First-principles data

An O atom (in C3H5O2; bonded to C; accepting 2 H bonds from O) of reacted EtCOOH (split into C3H5O2 (on Zr) and H (on O)) on (1̄11)-oriented monoclinic ZrO₂ after surface hydroxylation (4.5 × 10¹⁴ OH/cm² in bridging sites) (coverage = 0.75/nm2) was studied in PBEsol ΔSCF on r2SCAN+rVV10 geometries (remark: its lab check passed, but had no case like this; other products may be lower), where its binding energy Eb of the oxygen 1s level with respect to the vacuum level of the surface without adsorbates (calibrated to one measured line) equals 536.39 eV and its O 1s core-level shift with respect to the substrate line equals 1.56 eV. Within RPBE ΔSCF on r2SCAN+rVV10 geometries, an O atom (bonded to H and O) of intact adsorbed H2O2 on bare RuAl(110) surface (coverage = 1.00/nm2) (remark: its lab check passed, but had no case like this; at best metastable, as a reacted form is lower) is found to have an O 1s core-level binding energy (CLBE, Fermi-level reference, aligned to one measured peak) of 531.59 eV. Within PBEsol ΔSCF on r2SCAN+rVV10 geometries, an O atom (in CHO2; bonded to C) of reacted HCOOH (split into CHO2 (on Si) and H (on Si)) on clean Si(100)-p(2×2) surface with asymmetric dimers (coverage = 0.85/nm2) (remark: other products may be lower; less sure, as electrons probably drifted into a level that the hole pulls down) is found to have a binding energy Eb of the oxygen 1s level with respect to the vacuum level of the surface without adsorbates (calibrated to one measured line) of 536.88 eV. Within HSE06 ΔSCF on r2SCAN+rVV10 geometries, a surface O atom (bonded to 2 H and Hf; donating an H bond to O; 0.4 Å above the adsorbate-free surface's top heavy atom) beside reacted tBuCOOH (split into C5H9O2 (on Hf) and H (on O)) on hydroxylated m-HfO₂(1̄11) with terminal and bridging OH coverages of 2.3 and 2.3 nm⁻² (coverage = 0.76/nm2) (remark: its lab check passed, but had no case like this; other products may be lower) is found to have a binding energy Eb of the oxygen 1s level with respect to the vacuum level of the surface without adsorbates (calibrated to one measured line) of 538.50 eV and an O 1s core-level shift with respect to the substrate line of 3.30 eV. Within r2SCAN ΔSCF on r2SCAN+rVV10 geometries, a surface O atom (bonded to Si, and to Al of the adsorbate; 0.3 Å below the adsorbate-free surface's top heavy atom) beside the adsorbed product of the step O-AlMe(OiPr)* + O3 → O-AlMe(OCMe2-OOOH)* (earlier: AlMe2(OiPr) monomer binds at O-H and loses Me as CH4) on low-cristobalite SiO₂ (101) facet terminated by single silanols at 4.9/nm² (coverage = 0.61/nm2) (remark: its lab check passed, but had no case like this; the product may have lower forms) is found to have a binding energy Eb of the oxygen 1s level with respect to the vacuum level of the surface without adsorbates (calibrated to one measured line) of 536.73 eV, an O 1s core-level shift with respect to the substrate line of -1.24 eV, an O 1s core-level shift excluding final-state screening, relative to the same line of the substrate of -1.13 eV and a final-state term of ΔEB(O 1s) relative to the substrate peak of -0.11 eV. A surface O atom (bonded to 2 Si of the adsorbate; 1.8 Å above the adsorbate-free surface's top heavy atom) beside reacted Si2Cl6 (split into Cl2Si (on Ir and O), Cl3OSi (with O from the slab, on Ir) and Cl (on Ir)) on Ir(111), with a quarter layer of O in fcc hollows (2×2) (coverage 0.98 per nm²) was studied in PBEsol ΔSCF on r2SCAN+rVV10 geometries (remark: its lab check passed, but had no case like this; other products may be lower), where its O 1s core-level binding energy (CLBE, Fermi-level reference, aligned to one measured peak) equals 531.86 eV. Within r2SCAN ΔSCF on r2SCAN+rVV10 geometries, an O atom (in O2Ru; bonded to Ru) of reacted RuO4 (split into O2Ru (on Ru) and 2 × O (on Ru)) on bare Ru(0001) (coverage 0.99 per nm²) (remark: its lab check passed, but had no case like this; other products may be lower) is found to have an O 1s core-level binding energy (CLBE, Fermi-level reference, aligned to one measured peak) of 529.27 eV. Within r2SCAN ΔSCF on r2SCAN+rVV10 geometries, a surface O atom (bonded to H and 2 Al; donating an H bond to O; 2.5 Å below the adsorbate-free surface's top heavy atom) beside intact adsorbed SiH3Cl on amorphous Al2O3 with 7.2 OH per nm² (coverage 0.90 per nm²) (remark: its lab check passed, but had no case like this; one small patch, and a learned potential made the glass; the surface is metastable, as it has a lower form; a bond of the surface opens) is found to have a binding energy Eb of the oxygen 1s level with respect to the vacuum level of the surface without adsorbates (calibrated to one measured line) of 537.95 eV, an O 1s core-level shift with respect to the substrate line of 1.91 eV, an O 1s core-level shift excluding final-state screening, relative to the same line of the substrate of 1.39 eV and a final-state term of ΔEB(O 1s) relative to the substrate peak of 0.52 eV. Within HSE06 ΔSCF on r2SCAN+rVV10 geometries, an O atom (in C9H21O3Ti; bonded to C and Ti; accepting an H bond from O; one of 3 alike) of the adsorbed product of the step O-H* + Ti(OiPr)4 → O-Ti(OiPr)3* + iPrOH on hydroxylated anatase TiO₂(001) surface (4.7 terminal OH/nm²) (coverage = 0.78/nm2) (remark: its lab check passed, but had no case like this; the real surface's full reconstruction is left out; the product may have lower forms) is found to have a binding energy Eb of the oxygen 1s level with respect to the vacuum level of the surface without adsorbates (calibrated to one measured line) of 536.23 eV and an O 1s core-level shift with respect to the substrate line of 0.48 eV. Within PBEsol ΔSCF on r2SCAN+rVV10 geometries, a surface O atom (bonded to Ga, Zn and In, and to Ti of the adsorbate; 1.7 Å below the adsorbate-free surface's top heavy atom) beside intact adsorbed TiCl4 on bare, unpassivated amorphous InGaZnO₄ (coverage = 0.86/nm2) (remark: its lab check passed, but had no case like this; one small patch, and a learned potential made the glass) is found to have a binding energy Eb of the oxygen 1s level with respect to the vacuum level of the surface without adsorbates (calibrated to one measured line) of 536.45 eV and an O 1s core-level shift with respect to the substrate line of 0.36 eV. An O atom (bonded to 4 Al at 1.79 to 2.13 Å; 3.4 Å into the amorphous Al2O3 from the electrode's outer plane) in a stack of amorphous Al2O3 between Mo(110) electrodes with 6.2 more O per nm² was studied in LAK ΔSCF on r2SCAN geometries (remark: atoms' shifts narrowly missed their lab check; one small model of the interface; the stack has a lower, rebuilt form; the oxide's binding energies are probably too high), where its O 1s core-electron binding energy (CEBE) from the Fermi level, with one-line calibration to experiment equals 532.26 eV. A surface O atom (bonded to H and Zn, and to In of the adsorbate; donating an H bond to O; 0.6 Å above the adsorbate-free surface's top heavy atom; one of 2 alike) beside reacted InMe3 (split into C2H6In (on O) and CH3 (on Zn)) on hydroxylated wurtzite ZnO(0001) (5.6 bridging OH/nm²) (coverage = 0.92/nm2) was studied in r2SCAN ΔSCF on r2SCAN+rVV10 geometries (remark: its lab check passed, but had no case like this; the slab has an unscreened polarization field; the slab's own field lowers the top's lines by roughly 0.2 eV against the substrate's; other products may be lower), where its binding energy Eb of the oxygen 1s level with respect to the vacuum level of the surface without adsorbates (calibrated to one measured line) equals 534.25 eV, its O 1s core-level shift with respect to the substrate line equals 0.97 eV and its O 1s core-level shift excluding final-state screening, relative to the same line of the substrate equals -0.09 eV.